formula	space group	method	result
RbLiBiF6	P-31c, No. 163	r2SCAN meta-GGA	minimum Li–F interatomic distance 2.05 Å; minimum Bi–F interatomic distance 2.14 Å; minimum Rb–F interatomic distance 2.83 Å
Sr3Ca2P3	P63/mcm	r²SCAN+rVV10	minimum Sr–P interatomic distance 2.98 Å; minimum Ca–P interatomic distance 3.15 Å